Q: What does r2SCAN+rVV10 give for the ligand transfer F* + AlH(CH3)2 → H* + AlF(CH3)2, which hands H to the added Al atom (originally bonded to 5 F) on α-AlF$_{3}$(01-12) with a single AlF$_{3}$ ad-unit (1.92 nm² cell) (remark: not checked against measurements)?
A: The energy of the most strongly bound state found (relative to the separated reactants) is -3.10 eV and the reaction energy (from the most strongly bound state found to the separated products) is 2.90 eV.